Computed values

Pd-Cu-Sn compound Pd9CuSn2 [P4/mmm], -2% uniaxial strain parallel to [110] by DFT (r2SCAN) => mean transverse normal strain 0.780 %
K2SrTa2O7 (potassium strontium tantalum oxide) [I4/mmm], -1% uniaxial strain parallel to [110] by hybrid DFT (HSE06) => mean transverse normal strain 0.292 %
PbMoF6 [P312], -1.5% uniaxial strain along [0001] by hybrid DFT (HSE06) => mean transverse normal strain 0.898 %
PtNi2In4 [R-3m], +1.5% uniaxial strain along [0001] by DFT (r2SCAN) => mean transverse normal strain -0.665 %
Ti-In-Ga compound Ti5In4Ga [P4/mmm], -3% uniaxial strain parallel to [110] by DFT (r2SCAN) => mean transverse normal strain 1.050 %
EuOBr [P4/nmm], +0.8% uniaxial strain along [001] by rev-vdW-DF2 => mean transverse normal strain -0.144 %
BaAg2As2 (barium silver arsenide) [I4/mmm], +0.8% uniaxial strain parallel to [001] by DFT (r2SCAN) => mean transverse normal strain -0.301 %
U-Ni-Al compound U2Ni3Al [P63/mmc], +0.8% uniaxial strain parallel to [11-20] by DFT (PBEsol) => mean transverse normal strain -0.243 %
Sc5Ge3 (scandium germanide) [P63/mcm], +2.4% uniaxial strain parallel to [1-100] by DFT (r2SCAN) => mean transverse normal strain -0.459 %
Al5InP2As4 [P3m1], +2% uniaxial strain parallel to [1-100] by hybrid DFT (HSE06) => mean transverse normal strain -0.487 %
YIr2Si2 [P4/nmm], +1.2% uniaxial strain along [001] by DFT (r2SCAN) => mean transverse normal strain -0.393 %
Ca-Au-Mg compound Ca5Au4Mg [P4/mmm], +1.2% uniaxial strain parallel to [001] by DFT (r2SCAN) => mean transverse normal strain -0.384 %
4H-germanium carbide, -1.5% uniaxial strain parallel to [0001] by DFT (r2SCAN) => mean transverse normal strain 0.152 %
Zr2TiS4Se2 [P3m1], +1% uniaxial strain parallel to [11-20] by HSE06+D3 => mean transverse normal strain -0.127 %
ditungsten boride [I4/mcm], -2.25% uniaxial strain parallel to [001] by DFT (r2SCAN) => mean transverse normal strain 0.749 %
Ti-Zn-Al compound TiZnAl [P63/mmc], -1% uniaxial strain parallel to [1-100] by DFT (r2SCAN) => mean transverse normal strain 0.238 %